When interstitial Zr at the perfect 60° dislocation in silicon (Si) [Fd-3m, #227] (Burgers vector 1/2⟨110⟩, line along ⟨110⟩, glide plane (111), core structure: glide set, with a 5/7 ring and its core atoms paired along the line, one defect per 15.4 Å of line) is calculated with DFT (r2SCAN) (remark: this method missed its lab check), the binding energy to the dislocation (positive if they attract, charge 0) is 1.86 eV.

We ran HSE06 on r²SCAN geometries on Si-site Nb at the C core of the vacancy-type Frank partial dislocation in silicon carbide (SiC) [P6_3mc, #186] (4H polytype, b = 1/4[0001], line direction ⟨11-20⟩, fault plane (0001), lowest-energy core found, one defect every 12.3 Å along the line) (remark: the same calculation in r2SCAN missed its lab check in Si) and found that its binding energy to the dislocation (positive if they attract, Fermi level 0.74 eV above the valence band) is 2.08 eV and its binding energy to the dislocation (positive if they attract, Fermi level 2.27 eV above the valence band) is 2.61 eV.

When Ge-site Te impurity at the 90-degree Shockley partial dislocation in germanium (Ge) [Fd-3m, #227] (Burgers vector 1/6⟨112⟩, line along ⟨110⟩, glide plane (111), core structure: glide set, with the double-period reconstruction, one defect per 16.1 Å of line) is calculated with DFT (r2SCAN) (remark: this method missed its lab check in Si), the binding energy to the dislocation (positive if they attract, Fermi level 0.02 eV above the valence band) is 0.64 eV and the binding energy to the dislocation (positive if they attract, Fermi level 0.24 eV above the valence band) is 0.89 eV.

We ran HSE06 on r²SCAN geometries on Mn substituting for Ga at the Ga-core Lomer edge dislocation in gallium(III) arsenide (GaAs) [F-43m, #216] (Burgers vector 1/2⟨110⟩, line along ⟨110⟩, glide plane (001), core structure: 5/7 ring, one defect per 16.0 Å of line) (remark: the same calculation in r2SCAN missed its lab check in Si; may be much too strong, as the cell's other dislocations add to the shear; includes the potential of a charged line, which depends on the cell; the crystal between the cell's cores is strongly sheared) and found that its binding energy to the dislocation (positive if they attract, Fermi level 0.28 eV above the valence band) is 0.41 eV and its binding energy to the dislocation (positive if they attract, Fermi level 0.69 eV above the valence band) is 0.32 eV.